parallel MoS₂ bilayer at 50% of the in-plane displacement from AbA BcB to AbA CaC, under +1% biaxial strain, stacking listed bottom to top, anions in uppercase
functional: HSE06-D3(BJ) on r²SCAN+rVV10 geometries
remark: not checked against measurements; sensitive to the layer spacing, which this method didn't relax
energy difference ΔE with respect to the AbA BcB stacking order: 25.06 meV per unit cell

bilayer of H-MoSTe (Te-Mo-S from the bottom) on WSe2 in AbA AbA stacking, stacking sequence read from the bottom up, capital letters denote anions, lattice-matched by strain
functional: rev-vdW-DF2
remark: not checked against measurements; sensitive to the choice of valence shells
energy difference ΔE with respect to the AbA BcB stacking order: 66.87 meV per unit cell
vertical distance between the nearest atomic planes of adjacent layers: 3.968 Å

bilayer of WSSe (S-W-Se from the bottom) on MoSSe (Se-Mo-S from the bottom) in AbA CaC stacking, stacking sequence read from the bottom up, capital letters denote anions, lattice-matched by strain
functional: rev-vdW-DF2
remark: not checked against measurements; sensitive to the choice of valence shells
energy difference ΔE with respect to the AbA BcB stacking order: -1.27 meV per unit cell
vertical distance between the nearest atomic planes of adjacent layers: 2.989 Å

a parallel bilayer of H-MoTe2 in AbA AbA stacking, at -1% biaxial strain, sites lettered from the bottom, anions in capitals
functional: r²SCAN+rVV10
remark: not checked against measurements
energy difference ΔE with respect to the AbA BcB stacking order: 79.45 meV per unit cell
vertical distance between the nearest atomic planes of adjacent layers: 4.275 Å